At the PBE0-D3(BJ)/SMD//B3LYP-D4 with no outer waters level, the aqueous-phase reaction [Ni(H2O)6]²⁺ + C6H18N4 → [Ni(C6H18N4)(H2O)2]²⁺ + 4 H2O (ligand, in any protonation state: triethylenetetramine) (remark: the same calculation in ωB97M-V/SMD missed its lab check; the method's mean absolute error on like measurements is 10.0 log units) shows a log10 of the stability constant at 25 °C of 29.6.
According to LC-ωPBE-D3(BJ)/SMD//B3LYP-D4 with no outer waters, the aqueous complexation reaction [Cu(C6H5N3)(H2O)5]2+ + C6H5N3 = [Cu(C6H5N3)2(H2O)4]2+ + H2O (ligand, in any protonation state: benzotriazole) (remark: the same calculation in ωB97M-V/SMD missed its lab check; the method's mean absolute error on like measurements is 10.4 log units; a structure keeps a stray imaginary mode) has a log10 of the stability constant at 25 °C of 3.9.
At the PBE0-D3(BJ)/SMD//B3LYP-D4 with no outer waters level, the aqueous equilibrium [Mn(H2PO4)(H2O)5]⁺ + H2PO4⁻ ⇌ [Mn(H2PO4)2(H2O)4] + H2O (ligand, in any protonation state: phosphate) (remark: the same calculation in ωB97M-V/SMD missed its lab check; the method's mean absolute error on like measurements is 10.0 log units) shows a log10 of the stability constant at 25 °C of 7.0.
According to r2SCAN-D4/SMD//B3LYP-D4 with no outer waters, the aqueous equilibrium [Ba(H2O)9]²⁺ + C5H7O2⁻ ⇌ [Ba(C5H7O2)(H2O)7]⁺ + 2 H2O (ligand, in any protonation state: acetylacetonate) (remark: the same calculation in ωB97M-V/SMD missed its lab check; the method's mean absolute error on like measurements is 10.1 log units) has a log10 of the stability constant at 25 °C of 4.9.
According to r2SCAN-D4/SMD//B3LYP-D4 with 12 explicit outer waters, the complex formation equilibrium [Bi(C2H8NO)(OH)(H2O)5]³⁺ + C2H7NO ⇄ [Bi(C2H6NO)(C2H8NO)(H2O)4]³⁺ + 2 H2O in aqueous medium (ligand, in any protonation state: ethanolamine) (remark: the same calculation in ωB97M-V/SMD missed its lab check; the method's mean absolute error on like measurements is 2.9 log units) has a log10 of the stability constant at 25 °C of 6.1.
At the PBE0-D3(BJ)/SMD//B3LYP-D4 with no outer waters level, the aqueous equilibrium [NiI(H2O)5]⁺ + I⁻ ⇌ [NiI2(H2O)4] + H2O (remark: the same calculation in ωB97M-V/SMD missed its lab check; the method's mean absolute error on like measurements is 10.0 log units) shows a log10 of the stability constant at 25 °C of 1.8.
According to ωB97M-V/SMD//B3LYP-D4 with no outer waters, the aqueous equilibrium [Mn(H2O)6]³⁺ + H2PO4⁻ ⇌ [Mn(H2PO4)(H2O)5]²⁺ + H2O (ligand, in any protonation state: phosphate) (remark: this method missed its lab check; the method's mean absolute error on like measurements is 9.3 log units) has a log10 of the stability constant at 25 °C of 15.4 and a standard reaction free energy ΔG° at 25 °C of -87.8 kJ/mol.
At the r2SCAN-D4/SMD//B3LYP-D4 with no outer waters level, the aqueous-phase process [Co(H2O)6]³⁺ + C10H12N2O8⁴⁻ → [Co(C10H12N2O8)]⁻ + 6 H2O (ligand, in any protonation state: ethylenediaminetetraacetate) (remark: the same calculation in ωB97M-V/SMD missed its lab check; the method's mean absolute error on like measurements is 10.1 log units) shows a log10 of the stability constant at 25 °C of 90.0.